Computed values

Calculations on rhombohedral Cu3NbTeSe3 in R3m, rhombohedral (calculated at 600 K) with r2SCAN yield a frequency at which the normalised accumulated lattice thermal conductivity for 100 nm crystallites reaches 50% of 42 cm⁻¹ and a frequency at which the normalised accumulated lattice thermal conductivity for 100 nm crystallites reaches 90% of 75 cm⁻¹.